DFT results

crystal & symmetry & system & method & remark & result & measured \\
\hline
Ca1 Co2 Ga1 Si1 & I4mm & - & DFT-HSE06 & - & lowest optical phonon at the zone centre (negative if imaginary) 175.3 cm⁻¹ & - \\
L10 IrMn & P4/mmm & +2.25% uniaxial strain along [001] & DFT-PBEsol & - & density of states within about 0.4 eV of the Fermi level 1.014 states/eV per atom; highest zone-centre vibration of the computed cell 279.6 cm⁻¹; largest spin moment on one atom 2.006 μB; energy relative to the unstrained cell 6.672 meV/atom; uniaxial stress, positive in tension 7.419 GPa & - \\
Na2WO4 & Fd-3m & - & M08-SO & - & calculated smallest direct gap 9.080 eV & - \\
Ag2 Cl6 Pb1 Sr1 & R-3 & at 3 GPa & DFT-r2SCAN & - & change in volume -10.69 % & - \\
Mg7 S3 Te4 & Imm2 & - & MACE-MPA-0 (machine-learned potential) & without LO-TO splitting & top optical phonon 344 cm-1 & - \\
Hg3 Pb1 Te5 Zn1 & R3m & - & DFT-PBEsol & - & energy of formation -0.16 eV/atom & - \\
ordered Hf$_{0.75}$Zr$_{0.25}$Se$_{1.25}$Te$_{0.75}$ & P3m1 & - & HISS+SOC & - & calculated band gap 0.00 eV & - \\
La2 Se1 Sn1 & P4/mmm & - & DFT-r2SCAN & - & density 6.093 g/cm³; mean distance to the nearest neighbour 3.183 Å; lattice constant a 4.512 Å; lattice constant c 6.367 Å; mean distance from the Sn site to its 6 nearest neighbours 3.188 Å & - \\
ordered MgS$_{0.25}$Te$_{0.75}$ & Cm & -2% biaxial strain in the (001) plane & DFT-HSE06 & - & calculated smallest direct gap 2.780 eV & - \\
ordered Sc$_{0.5}$In$_{0.25}$Al$_{0.25}$N & R-3m & - & DD-r2SCANH & - & calculated smallest direct gap 3.393 eV & - \\
ordered SnSi$_{1.5}$Ge$_{0.5}$C$_{2}$ & P3m1 & +0.5% uniaxial strain along [11-20] & DFT-HSE06 & - & volume 14.4 Å³/atom & - \\
Cs1 Mg1 Sb1 & P4/nmm & - & SCAN & - & calculated smallest direct gap 1.219 eV & - \\
ordered Mg$_{0.5}$Zn$_{0.5}$Se$_{0.75}$S$_{0.25}$ & Pc & - & DFT-HSE06 & - & energy of mixing from MgZnS2 and MgZnSe2 in the Pna21 structure 2.003 meV/atom & - \\
Ge1 Mg1 Zr2 & P4/mmm & - & DFT-PBEsol & - & calculated band gap 0.00 eV & - \\
Mg4 O6 Sn1 Zn1 & P-3m1 & - & DFT-PBEsol & - & mean electron mass 0.73 m_e & - \\
Cd1 Cs1 Cu1 S2 & Cmme & - & AK13 & - & mean electronic relative permittivity 3.951; long-wavelength refractive index (mean over directions) 1.988 & - \\
Mo2 Nb1 Se2 Te4 & P3m1 & at 1.5 GPa & DFT-HSE06 & - & density of states within about 0.2 eV of the Fermi level 0.351 states/eV per atom & - \\
Cu2 Ni1 & P-3m1 & +0.75% uniaxial strain along [11-20] & DFT-PBEsol & without LO-TO splitting & top optical phonon 265 cm-1 & - \\
B1 N3 Ti4 & Pm-3m & - & DFT-r2SCAN & - & energy of formation -1.66 eV/atom & - \\
Ti2Ag & I4/mmm & -1% uniaxial strain along [100] & DFT-r2SCAN & - & lattice constant c 11.96 Å; density 6.618 g/cm³; mean distance to the nearest neighbour 2.831 Å; shortest distance from Ti to its first shell of neighbours 2.790 Å; longest distance from Ti to its first shell of neighbours 2.933 Å; mean transverse strain 0.349 % & unstrained Ti2Ag (MoSi2 type (C11b), I4/mmm): c = 11.82 Å \\
Mo3Rh2Ni & P-6m2 & - & DFT-PBEsol & - & volume 13.9 Å³/atom & - \\
ScAgSe2 & R3m & +3% uniaxial strain along [0001], other dimensions held & DFT-r2SCAN & - & mean distance to the nearest neighbour 2.668 Å; shortest distance from Sc to its first shell of neighbours 2.696 Å; longest distance from Sc to its first shell of neighbours 3.291 Å & - \\
FeCoNi3 & Cm & - & DFT (LDA) & - & net moment 1.21 μB/atom & - \\
CaTl2I4 & C2/m & at 2 GPa & Hartree-Fock & - & calculated smallest direct gap 8.803 eV & - \\
Ag2 O2 S1 & Fdd2 & - & AM05 & doubtful: it includes the strain energy of another functional's geometry & energy of mixing from Ag2O3 and Ag2S3 in the Fdd2 structure 52.74 meV/atom & - \\
Ge1 La1 Rh1 & P-6m2 & on the lattice of LaNiGe & vdW-DF-cx & - & density of states within about 0.2 eV of the Fermi level 0.885 states/eV per atom; mean Fermi velocity 3.495 10⁵ m/s & - \\
Cd1 O3 Sr2 & I4/mmm & - & DFT-r2SCAN & - & bulk modulus 100 GPa & - \\
Mo1 Nb1 P3 V1 & R3 & +1.6% biaxial strain in the (0001) plane & SOGGA & - & volume 14.4 Å³/atom & - \\
InGaO3 & Pcca & - & DFT-HSE06 & - & calculated smallest direct gap 3.043 eV & InGaO3 (β-Ga2O3 type, C2/m): band gap 3.3 eV (approximate) \\
As1 Rh2 Si1 Sr1 & I4mm & - & r2SCAN+rVV10 & - & calculated band gap 0.00 eV & - \\
Mg3 Ru1 Sc2 & P4/mmm & - & optB88-vdW & - & density of states within about 0.2 eV of the Fermi level 0.468 states/eV per atom & - \\
CaAuZn2Si & I4mm & -1.2% uniaxial strain along [100] & WC & - & density of states within about 0.2 eV of the Fermi level 0.321 states/eV per atom & - \\